DFT results

When W on Ga's site with added H near the interface of amorphous Al2O3 on β-Ga2O3(-201) (at a depth of 2.3 Å inside the β-Ga<sub>2</sub>O<sub>3</sub>, measured from interface 1) is calculated with DFT-HSE06 (remark: one site in one model; a metastable level; the passivant doesn't stay bonded at the defect; its depth differs with its charge; not checked against measurements), the Fermi-level position of the +1/0 charge-state crossover above the β-Ga<sub>2</sub>O<sub>3</sub> VBM is 4.14 eV.
We ran DFT-r2SCAN on a near-interface O vacancy in a-SiO<sub>2</sub>/β-Ga<sub>2</sub>O<sub>3</sub>(-201) (layer: amorphous SiO<sub>2</sub>, distance from interface 2: 5.8 Å, bonded atoms: 2 Si) (remark: one site in one model; a metastable level in HSE06; not converged with the cell's size; the same calculation in HSE06 missed its lab check) and found that its Fermi-level position of the +2/+1 charge-state crossover above the β-Ga<sub>2</sub>O<sub>3</sub> VBM is 2.59 eV and its Fermi-level position of the +1/0 charge-state crossover above the β-Ga<sub>2</sub>O<sub>3</sub> VBM is 1.01 eV.